Calculated properties

| Formula | Symmetry | Case | Method | Remark | Result |
|---|---|---|---|---|---|
| Ge vacancy near the HfO2/Ge(001) interface | - | at a depth of 7.5 Å in the Ge from interface 1, between its upper (001) surface and HfO2, site bound to 4 Ge | HSE | one site in one model | net spin polarization N↑ − N↓ in charge state -3 1 Bohr magnetons; shortest Ge···Ge separation across the vacancy, charge state -3 3.06 Å; highest Hirshfeld atomic spin density, on Ge, q = -3 0.22 Bohr magnetons |
| alpha-TeO2 | P41212 | Ca on Te's site | r2SCAN with HSE06 band edges | such peaks were too low in GaN | peak photon energy emitted if electron capture by the 0 charge state is radiative 1.20 eV |
| bare 2×2-reconstructed Si(111) containing adatoms and rest atoms, following iodine adsorption to 11.7 × 10¹⁴ cm⁻² | - | removal of one surface atom as SiI4(g), 1.53 nm² supercell | rev-vdW-DF2//r2SCAN+rVV10 | not checked against measurements; a rebuilt layer, which a real surface needn't reach; an upper bound | ΔE_rem (minimum over sites found, any ligands supplied by the surface) 1.51 eV |
| rock salt AlN with Dy on 25% of the cation sites | - | stress-free, one quasi-random Al36Dy12N48 cell | HSE06 on r2SCAN+rVV10 geometries | this method missed its lab check; 4f levels left out | calculated VBM–CBM gap (counting any defect levels) 3.02 eV |
| heavily germanium-doped BP (F-43m, 2.7×10²¹ dopant atoms/cm³ on 6.25% of the phosphorus sites) | - | regularly spaced neutral dopants, constrained to the pristine r2SCAN cell, no SO coupling | r²SCAN | the same calculation in HSE06 missed its lab check | hole optical mass 0.457 m_e; bare plasma energy 2.84 eV |
| gaseous Rh(O2CH)2 | - | name: bis(formato)rhodium | binary-encounter-Bethe (BEB) theory on G0W0 levels//ωB97X-D3(BJ) | not checked against measurements | electron-impact ionisation rate coefficient for Maxwellian electrons at kT = 2 eV 3e-16 m³/s; electron-impact ionisation rate coefficient for Maxwellian electrons at kT = 3 eV 2.6e-15 m³/s; electron-impact ionisation rate coefficient for Maxwellian electrons at kT = 5 eV 1.8e-14 m³/s; electron-impact ionisation rate coefficient for Maxwellian electrons at kT = 10 eV 9.8e-14 m³/s |
| tetragonal GeO2 | - | gallium-gallium pair (GaGe–GaGe), charge 0, spin 1, about Cs symmetry, nucleus: O with 2 Ge at 1.96 to 2.02 Å and 1 Ga at 2.08 Å, 3.0 Å from the atom with the most spin | HSE | - | atomic p spin population ρ_p (PAW sphere) 0.676 electrons |
| hydroxylated α-cristobalite SiO2(101) (single silanols, 4.9 OH/nm²) | - | C atom (in a molecule with no bond to the surface; bonded to 3 H and C; C-C 1.52 Å) of intact adsorbed Zr(NEtMe)4, surface coverage 0.61 nm⁻² | r2SCAN ΔSCF on r2SCAN+rVV10 geometries | not checked against measurements; at best metastable, as a reacted form is lower | C 1s CLS referenced to C bonded to 3 H and C in the free Zr(NEtMe)4 molecule 0.39 eV; initial-state part of the C 1s shift (relative to C bonded to 3 H and C in gaseous Zr(NEtMe)4) 0.94 eV; final-state (screening) part of the C 1s shift (relative to C bonded to 3 H and C in gaseous Zr(NEtMe)4) -0.55 eV |
| pre-reaction complex of the gas-phase ligand exchange TaH3Cl2 + SiH4 → TaH4Cl + SiH3Cl | - | spin-zero state | r2SCAN-D4//ωB97X-D3(BJ) | not checked against measurements | relative enthalpy at 298 K (vs. separated reactants) -11.9 kJ/mol |
| sapphire (Al2O3) | - | carbon-yttrium pair (CAl–YAl), charge +2, spin 1/2, about C1 symmetry, nucleus: O with 3 Al at 1.82 to 2.01 Å, with the most spin | HSE | - | atomic p spin population ρ_p (PAW sphere) 0.557 electrons |
| Au substituted at the W position in non-crystalline Ni55W45 | - | site-averaged | RPBE on r2SCAN geometries | the same calculation in r2SCAN missed its lab check; a learned potential made the glass; only 1 site gave a value; sites were chosen for an easy hop of the host's atom | ΔQ relative to W self-diffusion (ΔE_m − E_b, vacancy mechanism, E_b > 0 for attraction) -0.94 eV |
| bixbyite In2O3 | #206 | molybdenum-fluorine pair (Mo_In–F_i), most stable geometry for each charge state | DD-r2SCAN | the supercell may bias an open shell's anisotropy; not checked against measurements | minimum principal component of the elastic dipole tensor for q = 0 (positive = expansive) -0.8 eV; median of the three elastic dipole tensor eigenvalues for the defect with charge 0 (positive when the crystal tends to expand) 2.6 eV; maximum eigenvalue of the elastic dipole tensor P_ij for q = 0 (positive = expansive) 3.1 eV |
| intermetallic RuAl | #221 | silicon diffusion via vacancies, Si substituting for Ru together with an Ru vacancy as the initial state, whose lowest-energy solute-vacancy complex places Si on an Al site | PBEsol on r2SCAN geometries | not checked against measurements; the host rearranges differently round the pair and the lone vacancy | E_b(solute–vacancy), with E_b > 0 for attraction 1.16 eV |
| gallium aluminum phosphide Ga3AlP4 | #215 | manganese dopant on a gallium site (MnGa), chemically ordered alloy, growth conditions giving the lowest formation energy, Δμ(Mn) = -1.01 eV, Δμ(Ga) = -0.84 eV with respect to elemental Mn and Ga | r2SCAN with HSE06 band edges | the defect may not keep this charge in a larger cell; not checked against measurements | charge-state +2 formation energy (E_F at the VB maximum) 1.29 eV; charge-state -2 formation energy (E_F at the VB maximum) 4.63 eV |
| TiSi2(001) (Strukturbericht C54, clean surface) | - | surface Ti atom (bonded to 5 Si, and to Br of the adsorbate; 0.1 Å above the adsorbate-free surface's top heavy atom) beside adsorbed atomic Br, surface coverage 0.64 nm⁻² | r2SCAN ΔSCF on r2SCAN+rVV10 geometries | its lab check passed, but had no case like this; the thin slab distorts; the surface is metastable, as it has a lower form; includes a rearrangement of the slab; its calibration, in a metal, may not carry over; a bond of the surface opens | Ti 2p3/2 core-level binding energy relative to E_F (calibrated against one experimental peak) 454.18 eV |
| ZB InP | - | bismuth dopant on an indium site (BiIn), most stable geometry for each charge state | r²SCAN | - | isotropic elastic dipole in charge state 0 (positive for lattice expansion) 6.5 eV |